{"formula": "Ru₃Co₃Ge₂Si₄", "sg": "Amm2, orthorhombic", "case": "neutral Co on the Ge site, 36-site supercell", "xc": "DFT-r2SCAN", "remark": "doubtful: the result may have an error that comes from the set-up or the analysis", "mean outward displacement of first-shell atoms from the defect site [Å]": -0.008}